Formula & Space group & Functional & Result \\
\hline
MoIn₂Ba₃O₉ & P3̄m1, #164 & DFT-HSE06 & theoretical minimum vertical gap between the valence and conduction bands 3.05 eV; theoretical band-gap energy (incl. SOC) 2.98 eV \\
BiCaO₂Cl & P2₁/m, #11 & DFT-HSE06 & theoretical minimum vertical gap between the valence and conduction bands 4.94 eV; theoretical band-gap energy (incl. SOC) 4.38 eV; theoretical direct band gap with SOC 4.74 eV \\